First-principles data

We ran ωB97X-D3(BJ) on gaseous SbF⁺ (doublet, cation of: antimony monofluoride) and found that its Sb–F interatomic distance is 1.848 Å.
We ran ωB97X-D3(BJ) on gaseous SbFCl⁺ (singlet, cation of: chlorofluoroantimony) and found that its Sb–F interatomic distance is 1.851 Å, its Sb–Cl interatomic distance is 2.221 Å and its Cl–Sb–F angle is 97 degrees.